First-principles data

When Ga6P3SbAs2 [C2] is calculated with DFT-PBE, the average volume per atom is 23 Å³ per atom. When PtPdNi2Si2 [P3m1] is calculated with DFT (LDA), the density of states within about 0.2 eV of the Fermi energy is 0.400 states/eV per atom, the isotropic shear modulus μ (Hill approximation) is 51.45 GPa, the VRH Young's modulus is 140.4 GPa, the elastic stiffness c11 is 315.5 GPa, the elastic stiffness c12 is 190.1 GPa and the elastic stiffness c13 is 149.5 GPa. We ran DFT-PBEsol on the WC-type niobium nitride (11-20) surface (5.9 Å slab) and found that its workfunction is 4.1 eV. In experiments on NbN (phase not stated), the work function is 3.92 eV. When the tantalum diphosphide (1 0 0) surface [C2/m] (15.4 Å slab) is calculated with DFT-PBE (remark: doubtful: it includes the strain energy of another functional's geometry), the surface energy per unit area is 2.4 J m⁻². When a sheet of 3R-MoS2 [R3m] (1 layer) is calculated with LAK, the conduction band minimum below the vacuum level is 4.3 eV. Experiment gives MoS2 (P63/mmc) an electron affinity of 4 eV. We ran DFT-PBEsol on Mg3P2O8 [R-3m] and found that its calculated band gap E_g is 4.7 eV. When Mg3Zn3Te5Se [P31m] is calculated with DFT-PBEsol, the v_L (polycrystal) is 3.732 km/s, the polycrystalline transverse sound velocity is 1.845 km/s and the Debye temperature Θ_D from the average sound velocity is 199.6 K. When Pb substituting for Sb in LaSbTe [Cmme] (under +0.8% of biaxial strain in the (110) plane (on the ordered crystal's own axes), 1 in 8) is calculated with DFT-PBE (remark: doubtful), the density of states within about 0.4 eV of the Fermi energy is 0.264 states/eV per atom. When fluorine at the oxygen position (site 3 of 3) in titanium dioxide [C2221] (1/24 substitution) is calculated with DFT-PBEsol (remark: doubtful), the M_tot per cell is 0.399 μ_B and the largest atomic spin magnetic moment is 0.100 μ_B. When a neutral Zn-on-Mg antisite in MgZnO2 [P3m1] (under -1.5% of biaxial strain in the (0001) plane, 36-atom cell, from the pure elements) is calculated with PET-OMat-S (machine-learned potential), the E_f is 2.4 eV. When MoFeAl [I4mm] is calculated with MACE-MPA-0 (machine-learned potential), the B_0 is 212 GPa. We ran vdW-DF on strontium at the scandium position in double perovskite Ba2ScNbO6 [Fm-3m] (1/4 substitution) and found that its calculated widest band gap in the vicinity of the Fermi level is 2.659 eV and its calculated highest occupied to lowest unoccupied eigenvalue gap is 0.000 eV.